Relaxed structures from a DFT study of S on C's site at the C core of the Frank partial of vacancy type in SiC (P63mc)

They can include metastable forms and reference structures, such as a clean host or a free molecule. Learned potentials proposed many of the starting structures, and made any amorphous part.

The defect in the dipole's cell (C359SSi360, charge -2), relaxed in r2SCAN:
720
Lattice="15.9459 -19.0004 0.0069 16.0182 19.0004 0.1043 0 0 12.3107" pbc="T T T"
Si 21.263 -10.872 0.046
C 15.94 -9.071 0.033
Si 19.477 -8.425 0.047
C 14.207 -6.493 0.04
C 10.752 -3.74 0.035
C 21.256 -8.988 0.052
Si 24.801 -8.033 0.067
C 19.486 -6.542 0.058
Si 15.991 -5.929 0.053
Si 21.242 -5.856 0.064
C 16.043 -4.061 0.072
C 21.257 -3.997 0.074
Si 12.585 -3.356 0.067
Si 17.807 -3.433 0.075
Si 22.996 -3.303 0.072
Si 7.232 -2.623 0.09
C 17.882 -1.565 0.092
C 12.761 -1.534 0.118
Si 16.148 -0.936 0.102
Si 21.355 -0.898 0.087
C 16.117 0.928 0.116
C 21.236 0.919 0.104
Si 14.388 1.543 0.137
Si 19.525 1.543 0.102
C 8.963 2.838 0.086
C 14.283 3.405 0.113
C 19.483 3.419 0.097
Si 10.724 3.733 0.11
Si 21.252 3.965 0.094
Si 16.027 4.053 0.103
C 10.679 5.594 0.089
Si 7.111 5.749 0.058
C 21.273 5.839 0.09
C 16.004 5.929 0.093
Si 12.453 6.37 0.091
Si 17.771 6.566 0.091
C 7.125 7.656 0.059
C 12.466 8.25 0.083
C 17.767 8.463 0.085
Si 10.659 8.683 0.077
Si 15.992 9.078 0.084
C 10.664 10.563 0.068
Si 11.072 -0.896 0.161
C 11.094 0.901 0.201
Si 9.286 1.001 0.257
C 16.771 -16.745 1.517
C 18.608 -14.185 1.545
C 13.233 -14.036 1.535
Si 15.024 -13.485 1.542
C 9.732 -11.108 1.538
C 7.952 -8.407 1.522
Si 11.521 -8.164 1.549
C 6.18 -5.701 1.509
Si 8.019 -5.352 1.507
C 8.095 -3.529 1.49
C 2.631 -2.894 1.499
Si 4.463 -2.289 1.499
C 4.426 -0.338 1.507
Si 0.764 0.329 1.487
Si 2.643 2.893 1.517
Si 20.391 -13.491 1.558
C 15.044 -11.566 1.557
C 20.396 -11.569 1.576
Si 18.603 -10.983 1.57
Si 13.286 -10.827 1.552
C 18.6 -9.087 1.581
C 13.274 -8.935 1.561
C 23.927 -8.745 1.603
Si 16.832 -8.451 1.577
Si 22.122 -8.296 1.595
C 16.851 -6.565 1.591
C 22.122 -6.433 1.602
C 11.537 -6.284 1.558
Si 18.617 -5.93 1.598
Si 13.353 -5.843 1.582
Si 23.87 -5.7 1.607
C 18.654 -4.062 1.612
C 13.419 -3.996 1.61
C 23.847 -3.887 1.61
Si 15.201 -3.422 1.616
Si 20.405 -3.396 1.614
Si 9.882 -3.091 1.589
Si 25.49 -2.952 1.612
C 29.111 -2.934 1.612
C 15.298 -1.559 1.645
C 20.493 -1.544 1.626
Si 24.221 -1.067 1.611
Si 18.74 -0.931 1.632
C 30.886 -0.304 1.605
C 25.288 0.467 1.603
Si 27.181 0.526 1.612
C 18.674 0.928 1.643
Si 22.191 1.48 1.646
C 6.309 2.349 1.562
C 27.368 2.523 1.623
Si 29.177 3.025 1.626
Si 8.017 3.299 1.621
C 22.092 3.349 1.632
C 16.887 3.438 1.642
Si 23.879 3.78 1.623
Si 13.4 3.983 1.65
Si 18.641 4.048 1.636
C 8.019 5.213 1.605
C 23.931 5.638 1.627
C 13.363 5.835 1.633
C 18.636 5.929 1.63
Si 25.751 5.99 1.635
Si 9.768 6.092 1.623
Si 15.122 6.533 1.631
Si 20.418 6.494 1.629
C 9.795 7.977 1.615
Si 7.981 8.38 1.6
C 15.12 8.421 1.623
C 20.417 8.383 1.625
Si 23.993 8.703 1.63
Si 13.327 8.94 1.621
Si 18.658 9.073 1.624
C 13.319 10.841 1.613
C 18.646 10.976 1.618
Si 11.511 11.305 1.608
Si 22.202 11.393 1.622
Si 16.862 11.634 1.616
C 11.497 13.218 1.605
C 16.847 13.557 1.611
Si 13.217 14.094 1.607
Si 18.645 14.179 1.611
Si 14.967 16.758 1.602
C 10.058 -1.257 1.684
Si 13.577 -0.927 1.669
C 13.57 0.917 1.689
Si 11.831 1.49 1.732
Si 16.951 1.559 1.652
C 11.664 3.307 1.659
C 8.825 -0.23 1.776
C 7.47 -0.943 1.902
Si 6.149 0.386 1.993
Si 7.26 -2.576 2.879
Si 5.33 -4.947 3.04
C 5.376 -2.988 3.017
C 1.652 -0.319 3.031
Si 3.455 0.315 3.028
C 14.035 -16.69 3.058
Si 15.855 -16.093 3.06
C 15.907 -14.166 3.078
Si 17.7 -13.542 3.087
Si 12.378 -13.302 3.076
C 17.715 -11.625 3.104
C 12.388 -11.387 3.088
Si 15.94 -10.964 3.099
Si 21.261 -10.87 3.123
Si 10.639 -10.587 3.08
C 15.94 -9.071 3.111
C 21.254 -8.987 3.129
C 10.613 -8.699 3.086
Si 14.183 -8.37 3.105
Si 19.476 -8.424 3.124
Si 24.8 -8.033 3.144
Si 8.86 -7.895 3.072
C 14.207 -6.494 3.121
C 19.486 -6.541 3.136
C 24.803 -6.166 3.146
C 8.862 -6.018 3.066
Si 15.991 -5.929 3.132
Si 21.242 -5.856 3.141
Si 10.681 -5.608 3.105
Si 26.521 -5.252 3.15
C 10.744 -3.748 3.139
Si 22.997 -3.303 3.15
C 28.071 -0.272 3.15
Si 29.944 0.354 3.15
Si 24.448 1.26 3.138
C 3.549 2.262 3.059
Si 5.353 2.999 3.084
C 5.352 4.929 3.1
Si 7.106 5.759 3.135
C 7.123 7.662 3.136
C 10.664 10.563 3.146
C 14.148 13.492 3.147
C 19.539 13.51 3.149
Si 15.927 14.188 3.148
C 15.895 16.115 3.143
Si 17.71 16.752 3.137
C 16.043 -4.061 3.152
C 21.258 -3.997 3.151
Si 12.573 -3.356 3.155
Si 17.807 -3.433 3.154
C 26.492 -3.329 3.15
Si 28.156 -2.324 3.151
C 17.881 -1.564 3.171
C 12.712 -1.529 3.207
C 23.155 -1.419 3.152
Si 10.999 -0.907 3.237
Si 16.147 -0.935 3.183
Si 21.357 -0.898 3.165
C 16.115 0.929 3.195
C 21.239 0.919 3.182
Si 14.386 1.545 3.215
Si 19.527 1.544 3.18
C 8.952 2.822 3.166
C 24.705 3.099 3.159
Si 26.536 3.315 3.164
C 14.284 3.406 3.188
C 19.484 3.419 3.174
Si 10.708 3.725 3.187
Si 21.253 3.965 3.171
Si 16.028 4.053 3.18
C 26.604 5.247 3.174
C 10.674 5.591 3.166
C 21.273 5.839 3.169
C 16.004 5.929 3.17
Si 23.074 6.311 3.167
Si 12.449 6.368 3.169
Si 17.77 6.566 3.168
C 12.464 8.249 3.161
C 23.075 8.191 3.169
C 17.767 8.462 3.163
Si 10.658 8.683 3.154
Si 21.322 8.941 3.166
Si 15.992 9.076 3.161
C 21.305 10.833 3.162
C 15.975 10.98 3.155
Si 14.175 11.553 3.152
Si 19.544 11.585 3.157
Si 9.157 0.933 3.309
C 10.998 0.886 3.263
Si 6.066 0.441 4.367
C 8.02 -3.365 4.509
C 16.757 -16.744 4.599
C 18.6 -14.177 4.627
C 13.232 -14.035 4.613
Si 15.023 -13.484 4.619
Si 20.38 -13.474 4.646
C 15.043 -11.566 4.635
C 9.731 -11.107 4.617
Si 18.6 -10.977 4.649
Si 13.286 -10.826 4.63
C 13.273 -8.935 4.64
C 7.945 -8.41 4.606
Si 11.522 -8.163 4.63
C 11.538 -6.284 4.644
C 6.174 -5.686 4.582
Si 7.987 -5.257 4.567
C 2.62 -2.899 4.566
Si 4.446 -2.288 4.551
C 4.331 -0.339 4.567
Si 0.737 0.329 4.577
C 6.264 2.412 4.636
Si 2.627 2.901 4.598
C 20.392 -11.558 4.659
C 18.598 -9.084 4.659
C 23.926 -8.742 4.681
Si 16.831 -8.45 4.655
Si 22.121 -8.294 4.672
C 16.851 -6.564 4.669
C 22.122 -6.432 4.68
Si 18.618 -5.929 4.676
Si 13.353 -5.841 4.662
Si 23.87 -5.7 4.684
C 18.655 -4.062 4.69
C 13.417 -3.993 4.691
C 23.847 -3.886 4.688
Si 15.198 -3.42 4.694
Si 20.407 -3.396 4.691
Si 9.831 -3.042 4.664
Si 25.491 -2.952 4.69
C 29.107 -2.936 4.691
C 15.286 -1.556 4.72
C 20.495 -1.543 4.703
Si 24.221 -1.067 4.689
Si 13.56 -0.923 4.739
Si 18.743 -0.931 4.708
C 30.87 -0.305 4.691
C 25.288 0.467 4.681
Si 27.18 0.526 4.69
C 18.676 0.929 4.719
Si 22.192 1.48 4.724
Si 16.955 1.561 4.726
C 27.367 2.522 4.701
Si 29.176 3.025 4.705
Si 8.006 3.308 4.689
C 11.662 3.306 4.727
C 22.092 3.349 4.71
C 16.888 3.439 4.718
Si 23.879 3.779 4.701
Si 13.398 3.982 4.722
Si 18.642 4.049 4.713
C 8.016 5.22 4.681
C 23.931 5.638 4.706
C 13.362 5.835 4.709
C 18.636 5.929 4.708
Si 25.751 5.99 4.714
Si 9.766 6.096 4.699
Si 15.121 6.533 4.708
Si 20.418 6.493 4.708
C 9.794 7.98 4.692
Si 7.981 8.383 4.677
C 15.12 8.421 4.701
C 20.416 8.383 4.705
Si 23.991 8.702 4.712
Si 13.327 8.941 4.698
Si 18.658 9.072 4.702
C 13.319 10.84 4.691
C 18.644 10.975 4.696
Si 11.51 11.305 4.685
Si 22.206 11.401 4.698
Si 16.86 11.632 4.693
C 11.496 13.218 4.683
C 16.843 13.555 4.687
Si 13.215 14.092 4.685
Si 18.64 14.176 4.683
Si 14.96 16.756 4.683
C 9.949 -1.204 4.799
C 13.545 0.921 4.752
Si 11.796 1.487 4.784
C 8.725 -0.087 4.956
C 7.244 -0.544 5.471
Si 7.174 -2.5 5.95
C 14.03 -16.69 6.138
Si 15.849 -16.091 6.141
Si 8.851 -7.866 6.141
C 8.843 -5.967 6.124
Si 5.32 -4.946 6.112
C 5.345 -2.992 6.083
C 1.657 -0.316 6.114
Si 3.467 0.323 6.091
C 3.542 2.266 6.133
C 15.904 -14.164 6.157
Si 17.695 -13.538 6.166
Si 12.377 -13.3 6.154
C 17.713 -11.621 6.184
C 12.386 -11.384 6.166
Si 15.938 -10.962 6.178
Si 21.259 -10.863 6.203
Si 10.635 -10.58 6.158
C 15.939 -9.069 6.189
C 21.254 -8.982 6.208
C 10.605 -8.688 6.163
Si 14.183 -8.368 6.183
Si 19.475 -8.422 6.202
Si 24.8 -8.032 6.222
C 14.208 -6.493 6.198
C 19.487 -6.54 6.214
C 24.803 -6.165 6.224
Si 15.992 -5.928 6.209
Si 21.243 -5.855 6.219
Si 10.672 -5.586 6.175
Si 26.521 -5.252 6.228
C 16.044 -4.061 6.228
C 21.259 -3.997 6.229
C 10.723 -3.72 6.205
Si 17.808 -3.433 6.23
Si 12.562 -3.345 6.226
Si 22.997 -3.303 6.228
C 26.492 -3.33 6.229
Si 28.155 -2.324 6.231
C 17.882 -1.564 6.244
C 23.156 -1.419 6.23
Si 21.357 -0.897 6.242
C 28.067 -0.272 6.231
Si 29.937 0.353 6.233
Si 24.448 1.26 6.216
C 8.966 2.858 6.237
Si 5.346 2.994 6.151
C 24.706 3.099 6.238
Si 26.536 3.316 6.243
Si 21.253 3.965 6.249
C 5.348 4.932 6.182
C 10.679 5.599 6.241
Si 7.103 5.762 6.212
C 21.273 5.839 6.247
C 16.005 5.93 6.247
Si 23.074 6.311 6.246
Si 12.452 6.372 6.245
Si 17.771 6.567 6.246
C 7.122 7.665 6.214
C 23.074 8.192 6.25
C 12.465 8.251 6.238
C 17.767 8.463 6.241
Si 10.658 8.684 6.231
Si 21.322 8.945 6.244
Si 15.992 9.077 6.239
C 10.664 10.564 6.224
C 21.306 10.842 6.239
C 15.975 10.981 6.233
Si 14.175 11.554 6.23
Si 19.542 11.585 6.233
C 14.148 13.493 6.225
C 19.533 13.51 6.224
Si 15.928 14.188 6.225
C 15.897 16.116 6.221
Si 17.713 16.756 6.213
C 12.697 -1.518 6.279
Si 10.983 -0.883 6.312
Si 16.148 -0.934 6.252
C 11.021 0.907 6.35
C 16.114 0.93 6.262
C 21.239 0.919 6.26
Si 14.385 1.547 6.276
Si 19.527 1.544 6.257
C 14.285 3.408 6.261
C 19.484 3.419 6.252
Si 10.721 3.738 6.257
Si 16.029 4.055 6.255
C 26.603 5.247 6.252
Si 9.197 1.006 6.407
Si 6.29 0.274 7.306
Si 7.978 -5.222 7.638
C 8.003 -3.304 7.579
C 2.63 -2.894 7.644
Si 4.456 -2.293 7.618
C 4.45 -0.336 7.563
C 6.312 2.338 7.644
C 16.758 -16.742 7.677
C 18.599 -14.175 7.703
C 13.231 -14.034 7.692
Si 15.022 -13.483 7.699
Si 20.377 -13.466 7.717
C 15.042 -11.564 7.714
C 20.391 -11.553 7.737
C 9.73 -11.104 7.694
Si 18.599 -10.975 7.728
Si 13.284 -10.824 7.708
C 18.598 -9.083 7.737
C 13.27 -8.932 7.717
C 7.947 -8.394 7.679
Si 16.831 -8.449 7.732
Si 11.518 -8.155 7.704
C 16.852 -6.564 7.746
C 11.531 -6.273 7.713
Si 13.35 -5.839 7.735
C 6.172 -5.671 7.658
Si 9.829 -3.017 7.74
Si 0.743 0.331 7.652
Si 2.625 2.904 7.667
C 23.927 -8.742 7.759
Si 22.121 -8.294 7.751
C 22.122 -6.431 7.758
Si 18.618 -5.929 7.753
Si 23.87 -5.699 7.763
C 18.656 -4.062 7.766
C 13.414 -3.991 7.759
C 23.847 -3.886 7.767
Si 15.198 -3.419 7.767
Si 20.407 -3.396 7.769
Si 25.49 -2.952 7.768
C 29.11 -2.935 7.77
C 15.296 -1.557 7.788
C 20.494 -1.543 7.779
Si 24.221 -1.067 7.768
Si 13.576 -0.92 7.803
Si 18.742 -0.931 7.783
C 30.875 -0.304 7.771
C 25.287 0.467 7.76
Si 27.179 0.526 7.77
C 13.575 0.923 7.82
C 18.673 0.929 7.794
Si 11.843 1.504 7.85
Si 22.191 1.48 7.803
Si 16.951 1.561 7.8
C 27.367 2.522 7.781
Si 29.175 3.026 7.785
Si 8.024 3.317 7.753
C 11.674 3.319 7.8
C 22.092 3.349 7.788
C 16.886 3.439 7.795
Si 23.879 3.779 7.779
Si 13.407 3.989 7.798
Si 18.641 4.049 7.791
C 8.018 5.225 7.756
C 23.932 5.638 7.783
C 13.367 5.84 7.786
C 18.636 5.93 7.786
Si 25.75 5.992 7.791
Si 9.772 6.098 7.775
Si 15.124 6.536 7.785
Si 20.418 6.495 7.785
C 9.795 7.981 7.77
Si 7.981 8.383 7.755
C 15.121 8.423 7.779
C 20.416 8.385 7.782
Si 23.992 8.711 7.787
Si 13.328 8.943 7.776
Si 18.657 9.074 7.78
C 13.319 10.842 7.769
C 18.645 10.977 7.774
Si 11.511 11.306 7.764
Si 22.207 11.412 7.775
Si 16.861 11.634 7.771
C 11.497 13.218 7.761
C 16.846 13.558 7.765
Si 13.217 14.093 7.764
Si 18.644 14.178 7.761
Si 14.965 16.757 7.762
C 9.968 -1.182 7.886
C 8.768 -0.056 8.05
C 7.291 -0.534 8.616
Si 7.197 -2.492 9.09
Si 3.515 0.328 9.124
C 14.035 -16.689 9.218
Si 15.855 -16.091 9.22
C 15.906 -14.164 9.236
Si 17.699 -13.541 9.245
Si 12.376 -13.299 9.232
C 12.385 -11.382 9.244
Si 10.634 -10.577 9.234
C 10.603 -8.683 9.238
Si 8.849 -7.855 9.216
C 8.84 -5.946 9.198
Si 10.673 -5.579 9.248
Si 5.327 -4.94 9.195
C 5.363 -2.983 9.166
C 1.697 -0.315 9.171
C 3.56 2.265 9.191
Si 5.356 2.99 9.176
C 5.359 4.92 9.235
C 17.714 -11.624 9.262
Si 15.939 -10.963 9.256
Si 21.261 -10.868 9.282
C 15.94 -9.07 9.266
C 21.255 -8.985 9.287
Si 14.183 -8.368 9.259
Si 19.476 -8.423 9.281
Si 24.801 -8.032 9.301
C 14.208 -6.492 9.271
C 19.487 -6.54 9.292
C 24.804 -6.166 9.302
Si 15.992 -5.928 9.284
Si 21.242 -5.855 9.298
Si 26.522 -5.252 9.306
C 16.045 -4.061 9.302
C 21.258 -3.997 9.307
C 10.726 -3.715 9.275
Si 17.808 -3.433 9.306
Si 12.571 -3.346 9.299
Si 22.996 -3.303 9.306
C 26.493 -3.329 9.307
Si 28.158 -2.323 9.309
C 17.884 -1.564 9.321
C 12.74 -1.523 9.344
C 23.154 -1.418 9.308
Si 16.151 -0.935 9.328
Si 21.355 -0.897 9.32
C 28.072 -0.271 9.31
Si 29.946 0.354 9.312
C 16.119 0.929 9.342
C 21.236 0.919 9.337
Si 24.447 1.26 9.295
Si 19.524 1.544 9.335
C 8.986 2.87 9.309
C 24.705 3.099 9.315
Si 26.535 3.316 9.321
C 14.285 3.408 9.341
C 19.483 3.419 9.33
Si 10.738 3.747 9.335
Si 21.252 3.965 9.327
Si 16.029 4.054 9.334
C 26.603 5.248 9.329
C 10.684 5.603 9.319
Si 7.109 5.761 9.286
C 21.273 5.839 9.324
C 16.005 5.93 9.326
Si 23.074 6.312 9.322
Si 12.456 6.375 9.323
Si 17.771 6.567 9.324
C 7.124 7.663 9.292
C 23.074 8.193 9.322
C 12.467 8.253 9.316
C 17.767 8.463 9.319
Si 10.659 8.684 9.309
Si 21.323 8.948 9.32
Si 15.992 9.078 9.317
C 10.664 10.564 9.302
C 21.308 10.846 9.315
C 15.977 10.983 9.312
Si 14.176 11.555 9.308
Si 19.545 11.588 9.312
C 14.152 13.496 9.303
C 19.54 13.515 9.303
Si 15.933 14.191 9.304
C 15.909 16.12 9.3
Si 17.731 16.757 9.292
Si 11.048 -0.879 9.369
C 11.096 0.915 9.408
Si 9.299 1.048 9.444
Si 14.392 1.547 9.358
Si 6.206 0.448 10.206
C 4.477 -0.319 10.625
C 7.947 -8.402 10.75
C 6.181 -5.668 10.74
Si 7.992 -5.222 10.737
C 8.019 -3.294 10.732
C 2.652 -2.885 10.729
Si 4.494 -2.291 10.706
Si 0.781 0.33 10.728
C 6.304 2.37 10.691
Si 2.648 2.892 10.748
C 16.775 -16.745 10.753
C 18.61 -14.187 10.78
C 13.232 -14.034 10.769
Si 15.023 -13.484 10.776
Si 20.394 -13.498 10.798
C 15.042 -11.565 10.791
C 20.398 -11.574 10.814
C 9.73 -11.105 10.77
Si 18.604 -10.984 10.805
Si 13.285 -10.825 10.785
C 18.601 -9.088 10.815
C 13.273 -8.933 10.793
C 23.927 -8.744 10.837
Si 16.833 -8.451 10.81
Si 22.122 -8.295 10.829
Si 11.521 -8.159 10.778
C 16.851 -6.565 10.823
C 22.123 -6.432 10.836
C 11.537 -6.279 10.783
Si 18.617 -5.93 10.831
Si 13.354 -5.841 10.81
Si 23.87 -5.699 10.84
C 18.654 -4.062 10.844
C 13.421 -3.993 10.833
C 23.847 -3.886 10.844
Si 15.203 -3.421 10.843
Si 20.405 -3.396 10.847
Si 9.854 -3.021 10.822
Si 25.49 -2.951 10.846
C 29.114 -2.932 10.846
Si 24.22 -1.067 10.845
C 30.896 -0.303 10.845
C 25.287 0.468 10.837
Si 27.18 0.526 10.847
Si 8.033 3.313 10.829
C 8.021 5.218 10.833
C 9.796 7.979 10.848
Si 7.982 8.38 10.834
C 13.32 10.842 10.847
Si 11.511 11.306 10.841
Si 16.864 11.636 10.849
C 11.498 13.219 10.839
C 16.852 13.562 10.843
Si 13.219 14.095 10.841
Si 18.653 14.183 10.842
Si 14.973 16.76 10.839
C 15.306 -1.558 10.868
C 20.492 -1.543 10.858
C 10.081 -1.19 10.933
Si 13.589 -0.923 10.886
Si 18.74 -0.931 10.863
C 13.583 0.919 10.908
C 18.672 0.928 10.874
Si 11.852 1.499 10.948
Si 22.19 1.48 10.879
Si 16.95 1.559 10.882
C 27.368 2.523 10.857
Si 29.176 3.026 10.861
C 11.672 3.314 10.887
C 22.091 3.349 10.866
C 16.885 3.438 10.874
Si 23.879 3.78 10.856
Si 13.406 3.986 10.881
Si 18.64 4.048 10.869
C 23.931 5.639 10.86
C 13.366 5.838 10.865
C 18.636 5.929 10.863
Si 25.75 5.992 10.868
Si 9.773 6.096 10.854
Si 15.124 6.535 10.864
Si 20.417 6.494 10.862
C 15.121 8.422 10.857
C 20.416 8.384 10.858
Si 23.992 8.707 10.86
Si 13.329 8.942 10.855
Si 18.658 9.074 10.857
C 18.646 10.978 10.851
Si 22.211 11.411 10.854
C 9.008 -0.029 11.01
S 7.373 -0.437 11.645
Si 3.58 0.33 12.249
C 14.037 -16.689 12.291
Si 15.859 -16.093 12.294
C 15.909 -14.166 12.311
Si 17.702 -13.545 12.32
Si 12.377 -13.301 12.309
C 17.715 -11.627 12.338
C 12.387 -11.386 12.321
Si 15.94 -10.965 12.333
Si 10.638 -10.584 12.312
C 10.611 -8.695 12.314
Si 14.183 -8.369 12.337
Si 8.86 -7.884 12.286
C 8.862 -6 12.266
Si 10.684 -5.601 12.322
Si 5.33 -4.953 12.282
C 5.368 -2.986 12.276
C 1.729 -0.315 12.255
C 3.579 2.253 12.283
Si 5.388 2.916 12.302
C 5.373 4.883 12.327
C 24.804 -6.166 12.379
Si 26.522 -5.252 12.383
C 26.493 -3.328 12.384
Si 28.158 -2.322 12.384
C 23.154 -1.419 12.386
C 28.074 -0.271 12.383
Si 29.949 0.354 12.383
Si 24.447 1.26 12.372
C 24.705 3.099 12.392
Si 26.535 3.316 12.397
C 26.603 5.248 12.406
Si 23.074 6.312 12.399
C 23.075 8.193 12.4
Si 21.323 8.943 12.396
C 21.307 10.839 12.39
C 15.977 10.983 12.388
Si 14.177 11.555 12.385
Si 19.545 11.586 12.39
C 14.152 13.496 12.381
C 19.541 13.513 12.384
Si 15.934 14.193 12.381
C 15.912 16.122 12.376
Si 17.738 16.76 12.372
